## tetrataenite (NiFe)
HSE03 results
remark: doubtful: it relaxed to a cell whose proportions differ from the given one's by over 8%
calculated energy band gap: 0.00 eV

## MgCd2Zn3S6 (space group #156)
DFT (r2SCAN) results
calculated direct band gap: 1.976 eV

## elpasolite-type NaK2GaF6 (space group Fm-3m)
DFT (LDA) results
mean clamped-ion dielectric constant: 2.151
direction-averaged n(0): 1.467
ne − no: 0.000

## ordered CuGaSe0.5Te1.5 (space group #5)
DFT (r2SCAN) results
cell volume per atom: 25.9 Å^3/atom

## wurtzite Si0.5Ge0.5
Tersoff (force field) results
highest Γ-point phonon frequency of the simulation cell: 446.6 1/cm
mixing energy relative to Si and Ge in the P63/mmc structure: 8.959 meV per atom

## LaRu2SiAs (space group #107)
DFT (PBEsol) results
remark: without LO-TO splitting
highest phonon wavenumber at q = 0 (without LO–TO splitting): 378 1/cm

## LaAgSSe (space group #166)
MACE-MPA-0 (machine-learned potential) results
remark: doubtful: the cell is unstable against strain in DFT
C44: 8.10 GPa
Hill-averaged Poisson ratio: 0.391
longitudinal sound velocity vl (polycrystalline): 3.551 km s⁻¹
S-wave velocity of the polycrystalline material: 1.503 km s⁻¹
Debye temperature ΘD from the average sound velocity: 171.6 K

## V2MoCr (space group #216)
PET-OMat-S (machine-learned potential) results
arithmetic mean of the Voigt and Reuss shear moduli: 48.52 GPa
Hill-averaged Young's modulus: 135.3 GPa
C11: 331.5 GPa
C12: 154.2 GPa
C44: 31.64 GPa
Hill-averaged Poisson ratio: 0.394

## MoPt2 (space group #71)
DFT (r2SCAN) results
remark: without LO-TO splitting
highest phonon wavenumber at q = 0 (without LO–TO splitting): 181 1/cm

## LaCuPdIn (space group #160), on the lattice of LaPtPdIn
DFT (r2SCAN) results
phonon-induced electrical resistivity parallel to the basal plane at 300 K: 34.51 μΩ-cm
300 K lattice-scattering resistivity along c: 134.7 μΩ-cm
λe-ph: 0.955
average distance an electron travels between collisions at 300 K: 3.158 nm

## CaPd3B (space group #99)
optPBE-vdW results
lowest Γ-point phonon frequency excluding acoustic modes (imaginary reported as negative): 104.1 1/cm

## Al4GaP3Se3 (space group #25)
DFT (LDA) results
cell volume per atom: 21.7 Å^3/atom